DFT results

DFT-r2SCAN run on MnPtSe3S, two-dimensional (2D) nanosheet (remark: doubtful) finished: E_vac − E_VBM = 5.9 eV
DFT (LDA) run on BaSe2 [C2/c], (010) slab, 12.0-Å-thick slab finished: E_vac − E_VBM = 4.1 eV
revPBE run on ZrO2 [Pca2_1], (100) slab, 5.3-Å-thick slab finished: E_vac − E_VBM = 6.9 eV
DFT (LDA) run on Na5LiC6 [Imm2], (010) surface, 12.1 Å film finished: E_vac − E_VBM = 4.9 eV